Simulation summary

crystal, system, theory, remark, result
gas-phase reaction SiCl(NH2)3 + NH3 → Si(NH2)4 + HCl, -, transition-state theory with Eckart tunneling on PW6B95-D3(BJ)//ωB97X-D3(BJ), the same calculation in ωB97M-V missed its lab check on rates, "log10 of the rate constant in cm³ molecule⁻¹ s⁻¹ (100 °C, high-pressure limit) -18.3; log10 of the rate constant in cm³ molecule⁻¹ s⁻¹ (200 °C, high-pressure limit) -17.4; log10 of the rate constant in cm³ molecule⁻¹ s⁻¹ (300 °C, high-pressure limit) -16.8; log10 of the rate constant in cm³ molecule⁻¹ s⁻¹ (400 °C, high-pressure limit) -16.4"
gas-phase ligand exchange between NiCl2 and SiH(CH3)3 to form NiHCl and SiCl(CH3)3, -, transition-state theory with Eckart tunneling on r²SCAN-D4//ωB97X-D3(BJ), not checked against measurements, "log10 of the rate constant in cm³ molecule⁻¹ s⁻¹ (100 °C, high-pressure limit) -17.3; log10 of the rate constant in cm³ molecule⁻¹ s⁻¹ (200 °C, high-pressure limit) -16.5; log10 of the rate constant in cm³ molecule⁻¹ s⁻¹ (300 °C, high-pressure limit) -16.0; log10 of the rate constant in cm³ molecule⁻¹ s⁻¹ (400 °C, high-pressure limit) -15.6"
gas-phase ligand exchange Cp2MoH2 + TiCl4 → Cp2Mo(H)Cl + TiHCl3, -, transition-state theory with Eckart tunneling on PBE0-D3(BJ)//ωB97X-D3(BJ), not checked against measurements, "log10 of the rate constant in cm³ molecule⁻¹ s⁻¹ (100 °C, high-pressure limit) -26.0; log10 of the rate constant in cm³ molecule⁻¹ s⁻¹ (200 °C, high-pressure limit) -23.8; log10 of the rate constant in cm³ molecule⁻¹ s⁻¹ (300 °C, high-pressure limit) -22.3; log10 of the rate constant in cm³ molecule⁻¹ s⁻¹ (400 °C, high-pressure limit) -21.3"
gas-phase ligand exchange Rh(acac)(cod) + AlCl3 → Rh(cod)Cl + Al(acac)Cl2, "acac: acetylacetonate, cod: 1,5-cyclooctadiene", transition-state theory with Eckart tunneling on PBE0-D3(BJ)//ωB97X-D3(BJ), "not checked against measurements; a lower saddle may exist; a far lower saddle may exist; overstated, as the saddle lies below the reactants", "log10 of the rate constant in cm³ molecule⁻¹ s⁻¹ (100 °C, high-pressure limit) -10.7; log10 of the rate constant in cm³ molecule⁻¹ s⁻¹ (200 °C, high-pressure limit) -11.7; log10 of the rate constant in cm³ molecule⁻¹ s⁻¹ (300 °C, high-pressure limit) -12.4; log10 of the rate constant in cm³ molecule⁻¹ s⁻¹ (400 °C, high-pressure limit) -12.9"
gas-phase oxidative addition RhCp + H2S → RhHCp(SH), -, transition-state theory with Eckart tunneling on PW6B95-D3(BJ)//ωB97X-D3(BJ), "the same calculation in ωB97M-V missed its lab check on rates; in ωB97M-V at 300 °C it's limited by collisions, so only an upper bound; part of the path wasn't followed, so the barrier may be higher; needs a change of spin, so may be far slower; overstated, as the saddle lies below the reactants; may be far slower at low pressure", "log10 of the rate constant in cm³ molecule⁻¹ s⁻¹ (100 °C, triplet path, high-pressure limit) -9.4; log10 of the rate constant in cm³ molecule⁻¹ s⁻¹ (200 °C, triplet path, high-pressure limit) -9.3; log10 of the rate constant in cm³ molecule⁻¹ s⁻¹ (300 °C, triplet path, high-pressure limit) -9.3; log10 of the rate constant in cm³ molecule⁻¹ s⁻¹ (400 °C, triplet path, high-pressure limit) -9.3"
gas-phase ligand exchange between Ti(CH3)Cl3 and AlH(CH3)2 to form TiHCl3 and Al(CH3)3, -, transition-state theory with Eckart tunneling on ωB97M-V//ωB97X-D3(BJ), "not checked against measurements; overstated, as the saddle lies below the reactants", "log10 of the rate constant in cm³ molecule⁻¹ s⁻¹ (100 °C, high-pressure limit) -15.3; log10 of the rate constant in cm³ molecule⁻¹ s⁻¹ (200 °C, high-pressure limit) -15.4; log10 of the rate constant in cm³ molecule⁻¹ s⁻¹ (300 °C, high-pressure limit) -15.4; log10 of the rate constant in cm³ molecule⁻¹ s⁻¹ (400 °C, high-pressure limit) -15.4"
gas-phase ligand exchange between RuHF4 and SiH4 to form RuH2F3 and SiH3F, -, transition-state theory with Eckart tunneling on CCSD(T)//ωB97X-D3(BJ), "not checked against measurements; needs a change of spin, so may be far slower; its basis overbinds saddles with such heavy atoms, so the barrier is probably too low", "log10 of the rate constant in cm³ molecule⁻¹ s⁻¹ (100 °C, quartet path, high-pressure limit) -20.0; log10 of the rate constant in cm³ molecule⁻¹ s⁻¹ (200 °C, quartet path, high-pressure limit) -18.5; log10 of the rate constant in cm³ molecule⁻¹ s⁻¹ (300 °C, quartet path, high-pressure limit) -17.5; log10 of the rate constant in cm³ molecule⁻¹ s⁻¹ (400 °C, quartet path, high-pressure limit) -16.7"
the gas-phase oxidative addition Ir(EtCp)(CO) + H2O → IrH(EtCp)(OH)(CO), -, transition-state theory with Eckart tunneling on r²SCAN-D4//ωB97X-D3(BJ), "the same calculation in ωB97M-V missed its lab check on rates; needs a change of spin, so may be far slower; another path, which needs no crossing of spins, may set the rate; overstated, as the saddle lies below the reactants; may be far slower at low pressure; strong spin-orbit coupling is left out", "log10 of the rate constant in cm³ molecule⁻¹ s⁻¹ (100 °C, singlet path, high-pressure limit) -9.7; log10 of the rate constant in cm³ molecule⁻¹ s⁻¹ (200 °C, singlet path, high-pressure limit) -10.6; log10 of the rate constant in cm³ molecule⁻¹ s⁻¹ (300 °C, singlet path, high-pressure limit) -11.2; log10 of the rate constant in cm³ molecule⁻¹ s⁻¹ (400 °C, singlet path, high-pressure limit) -11.7"
gas-phase ligand exchange Al(CH3CH(CH3)O)(CH3)2 + GeH4 → AlH(CH3CH(CH3)O)(CH3) + GeH3CH3, -, transition-state theory with Eckart tunneling on r²SCAN-D4//ωB97X-D3(BJ), not checked against measurements, "log10 of the rate constant in cm³ molecule⁻¹ s⁻¹ (100 °C, high-pressure limit) -31.8; log10 of the rate constant in cm³ molecule⁻¹ s⁻¹ (200 °C, high-pressure limit) -28.2; log10 of the rate constant in cm³ molecule⁻¹ s⁻¹ (300 °C, high-pressure limit) -25.8; log10 of the rate constant in cm³ molecule⁻¹ s⁻¹ (400 °C, high-pressure limit) -24.1"
gas-phase protolysis Pt(CH3)2(cod) + CH3CH2OH → Pt(CH3CH2O)(CH3)(cod) + CH4, "cod: 1,5-cyclooctadiene", transition-state theory with Eckart tunneling on ωB97M-V//ωB97X-D3(BJ), this method missed its lab check on rates, "log10 of the rate constant in cm³ molecule⁻¹ s⁻¹ (100 °C, high-pressure limit) -32.5; log10 of the rate constant in cm³ molecule⁻¹ s⁻¹ (200 °C, high-pressure limit) -29.1; log10 of the rate constant in cm³ molecule⁻¹ s⁻¹ (300 °C, high-pressure limit) -26.8; log10 of the rate constant in cm³ molecule⁻¹ s⁻¹ (400 °C, high-pressure limit) -25.1"
gas-phase reaction MoCl5 + PH3 → Mo(PH2)Cl4 + HCl, -, transition-state theory with Eckart tunneling on r²SCAN-D4//ωB97X-D3(BJ), the same calculation in ωB97M-V missed its lab check on rates, "log10 of the rate constant in cm³ molecule⁻¹ s⁻¹ (100 °C, high-pressure limit) -21.3; log10 of the rate constant in cm³ molecule⁻¹ s⁻¹ (200 °C, high-pressure limit) -19.8; log10 of the rate constant in cm³ molecule⁻¹ s⁻¹ (300 °C, high-pressure limit) -18.7; log10 of the rate constant in cm³ molecule⁻¹ s⁻¹ (400 °C, high-pressure limit) -17.9"
gas-phase reaction TiCl4 + CH3SH → Ti(CH3S)Cl3 + HCl, -, transition-state theory with Eckart tunneling on PW6B95-D3(BJ)//ωB97X-D3(BJ), the same calculation in ωB97M-V missed its lab check on rates, "log10 of the rate constant in cm³ molecule⁻¹ s⁻¹ (100 °C, high-pressure limit) -23.8; log10 of the rate constant in cm³ molecule⁻¹ s⁻¹ (200 °C, high-pressure limit) -21.7; log10 of the rate constant in cm³ molecule⁻¹ s⁻¹ (300 °C, high-pressure limit) -20.2; log10 of the rate constant in cm³ molecule⁻¹ s⁻¹ (400 °C, high-pressure limit) -19.2"
gas-phase oxidative addition of HI to IrCl(CO)3 to form IrHClI(CO)3, -, transition-state theory with Eckart tunneling on ωB97M-V//ωB97X-D3(BJ), this method missed its lab check on rates; may be far slower at low pressure, "log10 of the rate constant in cm³ molecule⁻¹ s⁻¹ (100 °C, high-pressure limit) -18.6; log10 of the rate constant in cm³ molecule⁻¹ s⁻¹ (200 °C, high-pressure limit) -17.6; log10 of the rate constant in cm³ molecule⁻¹ s⁻¹ (300 °C, high-pressure limit) -17.0; log10 of the rate constant in cm³ molecule⁻¹ s⁻¹ (400 °C, high-pressure limit) -16.5"
the gas-phase ligand exchange Hf(N(CH3)2)3Cp + AlH3 → HfH(N(CH3)2)3 + AlH2Cp, -, transition-state theory with Eckart tunneling on r²SCAN-D4//ωB97X-D3(BJ), "not checked against measurements; in ωB97M-V at 300 °C it's limited by the products' separation, so only an upper bound; overstated, as the saddle lies below the reactants; the pair may be trapped as a complex", "log10 of the rate constant in cm³ molecule⁻¹ s⁻¹ (100 °C, high-pressure limit) -18.4; log10 of the rate constant in cm³ molecule⁻¹ s⁻¹ (200 °C, high-pressure limit) -16.0; log10 of the rate constant in cm³ molecule⁻¹ s⁻¹ (300 °C, high-pressure limit) -14.5; log10 of the rate constant in cm³ molecule⁻¹ s⁻¹ (400 °C, high-pressure limit) -13.5"
the gas-phase protolysis WO2Cl2 + HBr → WO2BrCl + HCl, -, transition-state theory with Eckart tunneling on ωB97M-V//ωB97X-D3(BJ), this method missed its lab check on rates, "log10 of the rate constant in cm³ molecule⁻¹ s⁻¹ (100 °C, high-pressure limit) -21.8; log10 of the rate constant in cm³ molecule⁻¹ s⁻¹ (200 °C, high-pressure limit) -20.0; log10 of the rate constant in cm³ molecule⁻¹ s⁻¹ (300 °C, high-pressure limit) -18.8; log10 of the rate constant in cm³ molecule⁻¹ s⁻¹ (400 °C, high-pressure limit) -18.0"
gas-phase ligand exchange between TaH(CH3)2Cl2 and BH3 to form TaH2(CH3)Cl2 and BH2CH3, -, transition-state theory with Eckart tunneling on ωB97M-V//ωB97X-D3(BJ), "not checked against measurements; in ωB97M-V at 300 °C it's limited by collisions, so only an upper bound; overstated, as the saddle lies below the reactants; the pair may be trapped as a complex", "log10 of the rate constant in cm³ molecule⁻¹ s⁻¹ (100 °C, high-pressure limit) -9.2; log10 of the rate constant in cm³ molecule⁻¹ s⁻¹ (200 °C, high-pressure limit) -9.2; log10 of the rate constant in cm³ molecule⁻¹ s⁻¹ (300 °C, high-pressure limit) -9.1; log10 of the rate constant in cm³ molecule⁻¹ s⁻¹ (400 °C, high-pressure limit) -9.1"